According to DFT (r2SCAN), ordered W0.5Mo0.5PAs (Cm, #8) (+2% biaxial strain in the (100) plane) has a maximum first-shell bond length around arsenic of 2.648 Å and an out-of-plane strain normal to (100) of -0.971 %. At the DFT (PBE) level, Al4Ga4N7As (Pm, #6) (at 4.5 GPa) shows a maximum first-shell bond length around arsenic of 2.304 Å and a volume change of -2.815 %. At the DFT (PBE) level, SnZnPAs (I2_12_12_1, #24) (+2% biaxial strain in the (001) plane) shows a maximum first-shell bond length around arsenic of 2.650 Å and an out-of-plane strain normal to (001) of -1.899 %. According to DFT (PBE), ordered Ga0.25Al0.75As (P2/m, #10) (-1% biaxial strain in the (100) plane) has a maximum first-shell bond length around arsenic of 2.703 Å and an out-of-plane strain normal to (100) of 0.864 %. At the DFT (PBE) level, Ga6PAs2Sb3 (Pm, #6) (-0.75% uniaxial strain along [001]) shows a maximum first-shell bond length around arsenic of 2.537 Å and an avg. transverse strain εT of 0.168 %. According to DFT (PBEsol), ordered NbAs0.25P0.75 (C2, #5) (+1.6% biaxial strain in the (001) plane) has a maximum first-shell bond length around arsenic of 2.603 Å and an out-of-plane strain normal to (001) of -0.647 %. At the DFT (PBE) level, InGa3As4 (Cm) (+0.8% biaxial strain in the (100) plane) shows a maximum first-shell bond length around arsenic of 2.646 Å and an out-of-plane strain normal to (100) of -0.329 %. At the DFT (PBE) level, GaAl5As4Sb2 (P1, #1) (+2% biaxial strain in the (100) plane) shows a maximum first-shell bond length around arsenic of 2.568 Å and an out-of-plane strain normal to (100) of -1.037 %.